W2MoTe2SSe3, two-dimensional crystal by Stillinger-Weber (force field) -> ΔE_mix vs. isostructural 2D W2MoS3Se3 and 2D W2MoTe3Se3 28.70 meV/atom
W2MoTeS2Se3, two-dimensional crystal by SevenNet-0 (machine-learned potential) -> ΔE_mix vs. isostructural 2D W2MoS3Se3 and 2D W2MoTe3Se3 1.464 meV/atom